Computed values

Crystal; Symmetry; System; Functional; Remark; Result
MgTe2; Pnnm; beryllium at the magnesium position (BeMg), substitution level 1/16; DFT (r2SCAN); -; "length of lattice vector a 5.783 Å; b lattice parameter 7.073 Å; cell length c 4.418 Å; average distance from the dopant site to its 6 nearest neighbors 2.764 Å; volumetric strain based on volume per atom -1.380 %"
AlCo3; Fm-3m; copper at the cobalt position (CuCo) (next to 4 Al and 4 Co), substitution level 1/24; hybrid DFT (HSE06); doubtful: it includes the strain energy of another functional's geometry; substitutional energy 0.22 eV
SnCa3; P6_3/m; neutral calcium self-interstitial (Ca_i), Ca-rich limit, 24-atom supercell; PET-MAD-S 1.6 (machine-learned potential); -; formation enthalpy 2.89 eV
Cu2Ni3Co (100); Pmn2_1; 6.2 Å thick; DFT (r2SCAN); -; vacuum work function 4.46 eV
IrVTi2; Fm-3m; -; WC; -; net spin moment 0.36 μB per atom
Zr2Hf3C5 (110); I4/mmm; 4.6 Å thick; DFT-PBEsol; -; D(E) averaged from about 0.2 eV below to about 0.2 eV above E_F 0.140 states/eV per atom
Pt2LuSi2; P4/nmm; hafnium at the lutetium position (HfLu), substitution level 1/8; hybrid DFT (HSE06); -; D(E) averaged from about 0.4 eV below to about 0.4 eV above E_F 0.360 states/eV per atom
Cu2Rh3Y; P6/mmm; hafnium at the yttrium position (HfY), substitution level 1/6; vdW-DF3-opt2; doubtful: it includes the strain energy of another functional's geometry; substitutional energy 1.47 eV
Hf8B3C5; I4/mmm; -; DFT-PBEsol; doubtful; excess enthalpy over a mechanical mixture of Fm-3m HfC and Fm-3m HfB 18.55 meV per atom
AlZnLa; C2/m; neutral carbon interstitial (C_i), 24-atom host supercell, chemical potentials taken from the elemental phases; DFT-PBEsol; -; formation enthalpy 1.01 eV
Zn3S2Se; Cmc2_1; -; DFT-PBEsol; -; computed minimum direct band gap 1.723 eV
SnRbCl3 (100); P2_1/m; 5.5 Å thick; PBEsol+D3; doubtful: it includes the strain energy of another functional's geometry; surface energy σ 0.26 J m⁻²
Ga2AlB3As6; P1; P substituting for As (site 5 of 6), 1 in 24; DFT (r2SCAN); -; "length of lattice vector a 3.665 Å; b lattice parameter 7.450 Å; cell length c 8.242 Å; mean nearest-neighbor distance d_NN of the dopant site 2.030 Å; volumetric strain based on volume per atom -0.509 %"
Ga5CoEr; P4/mmm; neutral gallium vacancy (VGa) (12-fold site), 28-atom host supercell, chemical potentials taken from the elemental phases; DFT-PBEsol; -; formation enthalpy 1.58 eV
NiAl7; Fm-3m; Si substituting for Al (next to 12 Al), 1 in 28; HSE12s; -; D(E) averaged from about 0.4 eV below to about 0.4 eV above E_F 0.346 states/eV per atom
RhClI2; C2/m; sheet, 1 layer; DFT (LDA); -; EA 4.46 eV
InAu2Ni (100); I4/mmm; 4.0 Å thick; hybrid DFT (HSE06); doubtful: it includes the strain energy of another functional's geometry; surface energy σ 0.92 J m⁻²
Zn2AuBaSi (100); I4mm; 6.6 Å thick; hybrid DFT (HSE06); -; vacuum work function 3.48 eV
Co5NbTi4 (110); P4/mmm; 8.2 Å thick; DFT (r2SCAN); doubtful; "D(E) averaged from about 0.2 eV below to about 0.2 eV above E_F 0.644 states/eV per atom; near-E_F spin polarization 26.28 %; maximum local spin moment 1.567 μ_B"
Mg3CdS2Se2; Cmm2; neutral Se vacancy, 32-atom cell; hybrid DFT (HSE06); -; "computed widest gap in the density of states around E_F 2.697 eV; computed gap between the highest occupied and lowest unoccupied levels 2.697 eV"
B1 CrN (001); -; 6.1 Å thick; PBEsol+SOC; not the ground state; computed bandgap 0.00 eV
Ga2Pd8Ge; Immm; neutral oxygen interstitial (O_i), 33-atom supercell; DFT (r2SCAN); -; D(E) averaged from about 0.4 eV below to about 0.4 eV above E_F 0.375 states/eV per atom
Pt6Co5W (010); Cmmm; 11.3 Å thick; DFT (r2SCAN); -; vacuum work function 4.81 eV
ScBa2AsO6; Fm-3m; germanium at the arsenic position (GeAs), substitution level 1/4; DFT (r2SCAN); doubtful; "net spin magnetisation per cell 0.330 μ_B; maximum local spin moment 0.030 μ_B"